HSEsol run on MgZrIrGa [F-43m] finished: calculated energy gap = 1.4 eV
r2SCAN meta-GGA run on Ti4InAl [P-6m2] finished: ρ0λ along c = 12.10 10⁻¹⁶ Ω m²
HSE06 hybrid DFT run on L21 MnCo2Al, +2.4% equibiaxial strain in (111) (remark: doubtful) finished: wavenumber of the lowest-lying optical phonon at the Brillouin zone centre (negative if imaginary) = 168.9 cm⁻¹
WC run on MnRh2 [C2/m] (remark: not the ground state) finished: formation energy from the elements = -0.1 eV per atom
PET-MAD-S 1.6 (machine-learned potential) run on GaAl3BAs5 [R3m], +0.75% biaxial strain in the (0001) plane finished: mean atomic volume = 21 Å³/atom
HSE06 hybrid DFT run on MgHgTeSe [Pmm2] finished: calculated energy gap = 1.2 eV
DFT (PBEsol) run on VPtGe [P21/m], +1.5% biaxial strain in the (100) plane finished: DOS near EF (about ±0.2 eV) = 0.545 states/eV per atom, strain energy = 5.372 meV/atom, average in-plane stress (σxx + σyy)/2 (tensile > 0) = 3.822 GPa
optB88-vdW run on Rh2ZnIn [P4/mmm] finished: formation energy from the elements = -0.4 eV per atom